| compound | space group | system | theory | remark | result |
|---|---|---|---|---|---|
| CuPt-ordered In0.5Al0.5P | - | under 2 GPa | r2SCAN meta-GGA | - | cell volume per atom 22.4 A^3/atom |
| Ta5VSe4 | Cmmm | - | r2SCAN+rVV10 | - | maximum zone-centre vibrational frequency of the computational cell 320.1 1/cm; mixing enthalpy with respect to I4/mmm Ta3Se2 and I4/mmm V3Se2 0.650 meV per atom |
| Ba1 Ir1 | R-3m | - | SevenNet-0 (machine-learned potential) | - | cell volume per atom 36.7 A^3/atom |
| scheelite-type BaMoO4 | I41/a | - | PET-OMAD-S (machine-learned potential) | - | isotropic shear modulus μ (Hill approximation) 24.10 GPa; modulus of elasticity (Hill average) 63.74 GPa; second-order elastic constant C11 92.12 GPa; second-order elastic constant C12 53.72 GPa; second-order elastic constant C13 42.67 GPa; second-order elastic constant C33 80.32 GPa |
| famatinite-type Cu3AsSe4 | - | under +3% shear between [110] and [001] | r2SCAN+D4 | - | DOS near E_F (about ±0.2 eV) 0.247 states/eV per atom; strain energy 2.196 meV per atom; τ 1.105 GPa |
| ordered InI0.5Br0.5 | P-1 | - | optPBE-vdW | doubtful: this method may have relaxed the cell to another structure than the given one | theoretical bandgap energy 0.00 eV |
| Al2 Au1 Pt1 | Fm-3m | constrained to the PtPdAl2 lattice | DFT (PBEsol) | - | DOS near E_F (about ±0.2 eV) 0.236 states/eV per atom; mean carrier speed at the Fermi energy 11.58 10⁵ m/s |
| B2PSb | R3m | - | WC | doubtful: it includes the strain energy of another functional's geometry | formation enthalpy 0.13 eV atom⁻¹ |
| wolframite-type MgWO4 | P2/c | +1.6% biaxial strain in the (001) plane, other dimensions held | DFT (PBEsol) | - | strain energy 5.244 meV per atom; average in-plane stress (σ_xx + σ_yy)/2 (tensile > 0) 4.577 GPa |
| KInTe2 | I-4m2 | - | PET-OMat-S (machine-learned potential) | - | formation enthalpy -0.67 eV atom⁻¹ |
| Ba2 Cu1 P2 Zn1 | P-6m2 | - | HSE06 hybrid DFT | - | DOS near E_F (about ±0.2 eV) 0.301 states/eV per atom; spin polarisation near the Fermi level 11.07 %; isotropic shear modulus μ (Hill approximation) 39.33 GPa; modulus of elasticity (Hill average) 95.60 GPa; second-order elastic constant C11 116.7 GPa; second-order elastic constant C12 31.90 GPa |
| HfW2TiSi4 | Pm | - | r2SCAN+SOC | - | DOS near E_F (about ±0.2 eV) 0.289 states/eV per atom |
| FeB-type MnB | Pnma | under biaxial strain of +2% in the (100) plane | DFT (PBEsol) | - | DOS near E_F (about ±0.2 eV) 0.543 states/eV per atom; spin polarisation near the Fermi level 29.84 %; largest local magnetic moment (spin contribution) 1.812 Bohr magnetons; strain energy 10.83 meV per atom; average in-plane stress (σ_xx + σ_yy)/2 (tensile > 0) 10.72 GPa |
| Ca1 Ge1 Hg1 Sr1 | I-4m2 | - | SCAN | - | cell volume per atom 27.2 A^3/atom |
| Sc1 Ta3 | P63/mmc | - | r2SCAN meta-GGA | - | cell volume per atom 19.7 A^3/atom |
| La3 Si1 Zn2 | Cmmm | - | HSE06 hybrid DFT | - | cell volume per atom 26.4 A^3/atom |
| Mo4N3 | Cmmm | - | r2SCAN meta-GGA | - | DOS near E_F (about ±0.2 eV) 0.458 states/eV per atom |
| Ag1 Cs1 O2 | Pmmm | - | DFT (PBEsol) | - | minimum optical phonon frequency ω_min at the Γ point (imaginary modes negative) 56.06 1/cm |
| ordered Mg0.5Hg0.5Te | Amm2 | - | SOGGA | - | directional harmonic mean hole mass ⟨1/m_h*⟩⁻¹ 0.188 m_0 |
| N | P63/mmc | under 0.5 GPa | r2SCAN+D3(BJ) | - | minimum optical phonon frequency ω_min at the Γ point (imaginary modes negative) -53.88 1/cm |
| SnGe3 | P-4m2 | +3.38% shear strain between [110] and [001] | DFT (PBEsol) | - | DOS near E_F (about ±0.2 eV) 0.066 states/eV per atom; strain energy 4.106 meV per atom; τ 1.506 GPa |
| ZrAl2Ga | P4/mmm | - | r2SCAN meta-GGA | - | ρ(300 K) 13.3 μΩ cm |
| wurtzite ZnTe | - | +3% [0001] uniaxial strain | r2SCAN meta-GGA | - | mean ε_trans -0.578 % |
| Ca4 Ir1 La4 Ru1 | I4/mmm | - | PET-OMAD-S (machine-learned potential) | doubtful: the cell and its end members may not have kept one structure | mixing enthalpy with respect to P4/mmm Ca2La2Ru and P4/mmm Ca2La2Ir -0.749 meV per atom |